We ran r2SCAN+D3(BJ) on Hf4ZrS9Se (space group P3m1) and found that its calculated widest gap near the Fermi level is 0.750 eV and its calculated gap between filled and empty levels is 0.750 eV.